Calculated properties

Fe3Pd5 (010) (Cmmm) by r2SCAN → surface energy per unit area 1.85 J/m²
Sr4GeN4 (100) (P21/c) by r2SCAN → surface energy per unit area 0.92 J/m²
neodymium metaphosphate (C2221) by HSE06 → formation energy from the elements -2.63 eV/atom
CaMn2O4 (Pbcm) by HSE06 → calculated band gap Eg 3.90 eV